DFT results

crystal  symmetry  system  functional  remark  result
Cu2O  Cmcm  holes  r2SCAN + SOC  The undoped crystal's own electrons and holes change the coefficient by 10 μV/K or more up to 10¹⁸ per cm³ at 600 K and up to 10¹⁹ at 900 K, and the second set's often at heavier doping and lower temperature too. Those values, of which some even have their sign reversed, hang on the gap, and on giving electrons and holes the same relaxation time. r2SCAN usually makes a gap too narrow. HSE06 gives these bands a gap of 1.89 eV  600 K Seebeck coefficient when doped to 1e+18 carriers per cubic centimeter 609 μV/K; 600 K Seebeck coefficient when doped to 1e+19 carriers per cubic centimeter 574 μV/K; 600 K Seebeck coefficient when doped to 1e+20 carriers per cubic centimeter 379 μV/K; 600 K Seebeck coefficient when doped to 1e+21 carriers per cubic centimeter 193 μV/K
rhombohedral ordered Mg0.5Zn0.5S  R3m  p-type transport  r2SCAN + SOC  -  600 K Seebeck coefficient when doped to 1e+18 carriers per cubic centimeter 720 μV/K; 600 K Seebeck coefficient when doped to 1e+19 carriers per cubic centimeter 522 μV/K; 600 K Seebeck coefficient when doped to 1e+20 carriers per cubic centimeter 328 μV/K; 600 K Seebeck coefficient when doped to 1e+21 carriers per cubic centimeter 152 μV/K
Mn(SeO3)2  P21/c  -  r2SCAN+U  -  distance to the convex hull 0.0 meV per atom; crystallographic density D_x 4.07 g/cm³
triclinic SrAg2SiSe3S  P1  -  r2SCAN+rVV10 and r2SCAN  -  electron Fröhlich coupling constant 0.998; electron-polaron binding energy E_b 20 meV; electron effective mass including polaronic renormalisation 0.28 m₀; Fröhlich polaron coupling constant for holes 1.25; hole polaron binding energy 25 meV; polaronic hole mass 0.45 m₀